{"formula": "FeS", "case": "sheet, -0.75% uniaxial strain in its plane, at right angles to a shortest lattice vector", "xc": "DFT-LDA", "density of states within about 0.2 eV of the Fermi level [states/eV per atom]": 0.485, "energy relative to the unstrained cell [meV/atom]": 0.202, "uniaxial stress, positive in tension [N/m]": -0.279}
{"formula": "tantalum trialuminide (TaAl3)", "sg": "I4/mmm", "xc": "r²SCAN", "density of states within about 0.2 eV of the Fermi level [states/eV per atom]": 0.362}
{"formula": "SnSi5", "sg": "P3m1", "case": "on the lattice of GeSi5", "xc": "DFT-LDA", "density of states within about 0.2 eV of the Fermi level [states/eV per atom]": 0.081}
{"formula": "AlMnSc2O6", "sg": "P4/mmm", "case": "at 8 GPa", "xc": "r²SCAN", "density of states within about 0.2 eV of the Fermi level [states/eV per atom]": 0.255, "spin polarisation near the Fermi level [%]": -34.11, "largest spin moment on one atom [μB]": 2.479}
{"formula": "Li2PtSb", "sg": "F-43m", "xc": "GGA-PBEsol", "density of states within about 0.2 eV of the Fermi level [states/eV per atom]": 0.314, "mean Fermi velocity [10⁵ m/s]": 8.078}
{"formula": "technetium mononitride (TcN)", "sg": "P63/mmc", "xc": "GGA-PBE", "density of states within about 0.2 eV of the Fermi level [states/eV per atom]": 0.653, "mean Fermi velocity [10⁵ m/s]": 5.425, "shear modulus (Hill average) [GPa]": 161.8, "Young's modulus (Hill average) [GPa]": 420.6, "elastic constant C11 [GPa]": 535.8, "elastic constant C12 [GPa]": 142.5}
{"formula": "ordered Mo0.5W0.5N", "sg": "P-6m2", "case": "+2% biaxial strain in the (0001) plane, other dimensions held", "xc": "GGA-PBEsol", "density of states within about 0.2 eV of the Fermi level [states/eV per atom]": 0.554, "energy relative to the unstrained cell [meV/atom]": 20.14, "mean in-plane stress, positive in tension [GPa]": 15.56}
{"formula": "MoPI", "sg": "P-6m2", "xc": "rev-vdW-DF2", "density of states within about 0.2 eV of the Fermi level [states/eV per atom]": 0.802, "spin polarisation near the Fermi level [%]": 51.94, "largest spin moment on one atom [μB]": 1.521}
{"formula": "VTiSi2", "sg": "R-3m", "xc": "GGA-PBE", "density of states within about 0.2 eV of the Fermi level [states/eV per atom]": 0.709, "mean Fermi velocity [10⁵ m/s]": 2.713}
{"formula": "ordered Zr0.5Ti0.5Ge", "sg": "Amm2", "case": "+2% biaxial strain in the (001) plane", "xc": "AM05", "density of states within about 0.2 eV of the Fermi level [states/eV per atom]": 0.484}
{"formula": "WTaS2Te2", "sg": "Cm", "xc": "optB88-vdW", "density of states within about 0.2 eV of the Fermi level [states/eV per atom]": 0.632}
{"formula": "ordered W0.5Mo0.5S3", "sg": "P4mm", "xc": "r²SCAN", "density of states within about 0.2 eV of the Fermi level [states/eV per atom]": 0.221}
{"formula": "NiCoRuSi6", "sg": "P3m1", "case": "-2% uniaxial strain along [1-100]", "xc": "GGA-PBE", "density of states within about 0.2 eV of the Fermi level [states/eV per atom]": 0.356}
{"formula": "AlWTi", "sg": "Fmm2", "case": "-0.8% uniaxial strain along [010]", "xc": "GGA-PBEsol", "density of states within about 0.2 eV of the Fermi level [states/eV per atom]": 0.823, "energy relative to the unstrained cell [meV/atom]": 0.930, "uniaxial stress, positive in tension [GPa]": -2.007}
{"formula": "Sn2Cu5Ag", "sg": "Pm", "case": "+1% biaxial strain in the (001) plane, other dimensions held", "xc": "DFT-LDA", "density of states within about 0.2 eV of the Fermi level [states/eV per atom]": 0.269, "energy relative to the unstrained cell [meV/atom]": 2.246, "mean in-plane stress, positive in tension [GPa]": 2.739}
{"formula": "SnPdCuAg", "sg": "F-43m", "xc": "DFT-LDA", "density of states within about 0.2 eV of the Fermi level [states/eV per atom]": 0.318, "mean Fermi velocity [10⁵ m/s]": 10.45}
{"formula": "Ni3In2Sb2", "sg": "Cm", "xc": "r²SCAN", "density of states within about 0.2 eV of the Fermi level [states/eV per atom]": 0.442}
{"formula": "Bh PtCo", "case": "at 4 GPa", "xc": "GGA-PBEsol", "density of states within about 0.2 eV of the Fermi level [states/eV per atom]": 0.975, "mean Fermi velocity [10⁵ m/s]": 3.714, "spin polarisation near the Fermi level [%]": -63.59, "largest spin moment on one atom [μB]": 1.876, "measured": "PtCo (CuAuI type, P4/mmm) at ambient pressure: ordered moment 1.6 μB (for Co, ordered)"}
{"formula": "InBNSb", "sg": "R3m", "xc": "GGA-PBEsol", "density of states within about 0.2 eV of the Fermi level [states/eV per atom]": 0.132}
{"formula": "VOBr", "case": "sheet, +0.75% biaxial strain in its plane", "xc": "BLYP", "density of states within about 0.2 eV of the Fermi level [states/eV per atom]": 0.831, "spin polarisation near the Fermi level [%]": 100, "largest spin moment on one atom [μB]": 1.875}
{"formula": "NbMo", "sg": "Cmmm", "xc": "AM05", "density of states within about 0.2 eV of the Fermi level [states/eV per atom]": 0.633, "mean Fermi velocity [10⁵ m/s]": 7.548}
{"formula": "IrPt3Ge2Si2", "sg": "Pm", "case": "+3% biaxial strain in the (010) plane, other dimensions held", "xc": "DFT-LDA", "density of states within about 0.2 eV of the Fermi level [states/eV per atom]": 0.272}
{"formula": "TiSSe", "case": "freestanding sheet", "xc": "PW91", "density of states within about 0.2 eV of the Fermi level [states/eV per atom]": 0.260}
{"formula": "GaLiOTe", "sg": "P3m1", "xc": "GGA-PBE", "density of states within about 0.2 eV of the Fermi level [states/eV per atom]": 0.409, "mean Fermi velocity [10⁵ m/s]": 6.171}